Calculated properties

* Cs3Li3Fe3AsS5 (P1), middle pair: DFT-r2SCAN lattice parameter a 8.146 Å, lattice constant b 9.667 Å, cell length c 9.736 Å, minimum As–As separation 4.365 Å